Calculated properties

Crystal & Theory & Theoretical lowest direct bandgap [eV] \\
\hline
thortveitite-type Y2Si2O7 & HSE06@PBE & 6.692 \\